Calculated properties

| Crystal | Symmetry | Functional | Remark | net magnetization [μB per atom] |
|---|---|---|---|---|
| orthorhombic Zr₂Mn₅Sn₃ | Pmm2 | r²SCAN | the magnetic order is undecided | 0.38 |
| trigonal TiCoNi₂Sb₄ | P3m1 | r²SCAN+rVV10 | - | 0.01 |